L12 Pd3Pt by SCAN => D(E) averaged from about 0.2 eV below to about 0.2 eV above EF 1.732 states/eV per atom
orthorhombic Al2InP3 (space group Immm) by rev-vdW-DF2 => D(E) averaged from about 0.2 eV below to about 0.2 eV above EF 0.447 states/eV per atom
Ti6PdIn (space group Pm-3) by r²SCAN (remark: doubtful: the average over energy may be far from the value at the Fermi level itself, and can even change the other way) => D(E) averaged from about 0.2 eV below to about 0.2 eV above EF 1.139 states/eV per atom
1T-PdSe2 (space group P-3m1) by r²SCAN-L => D(E) averaged from about 0.2 eV below to about 0.2 eV above EF 0.405 states/eV per atom